RbPb2Br5 (I4/mcm), neutral Pb vacancy, 32-atom cell, from the pure elements by GGA-PBEsol => formation energy 3.61 eV
RuIrCo$_3$, thin film exposing the (010) face, roughly 7 angstroms thick, using the ordered phase's crystallographic axes, outermost cobalt atoms replaced by nickel by r²SCAN => density of states within about 0.2 eV of the Fermi level 1.170 states/eV per atom, spin polarisation near the Fermi level -16.97 %, largest spin moment on one atom 2.057 μB
trigonal MgZn$_3$S$_3$Se (P3m1) by HSE06 => calculated smallest direct gap 2.792 eV
monoclinic Sc$_3$Te$_4$ (C2/m) by SOGGA => density of states within about 0.2 eV of the Fermi level 0.527 states/eV per atom
trigonal Nb$_2$WMoC$_4$ (P3m1) by HSE06 => calculated band gap 0.00 eV
infinite-layer LaNiO$_2$ by HISS => largest spin moment on one atom 1.002 μB
rhombohedral CaNbO$_3$ (R-3m) by optPBE-vdW => volume 13.0 Å³/atom
tetragonal BaZn$_3$Al$_4$ (P4/mmm) by HSE06 => density of states within about 0.4 eV of the Fermi level 0.295 states/eV per atom